2×1-reconstructed Si(001) with rebonded SB steps, otherwise H-terminated, reaction Si3H8(g) → Si2H5* + SiH3* (dissociative adsorption) at two neighbouring rebonded atoms at a step's foot (bare Si and bare Si), cell cross-section 4.73 nm² parallel to the surface by transition-state theory on r²SCAN+rVV10 (remark: this method missed its lab check on barriers; a barrierless path may exist) -> log10[k(800 °C)/s⁻¹], starting from the adsorbed state 11.1, log10[k(1000 °C)/s⁻¹], starting from the adsorbed state 11.2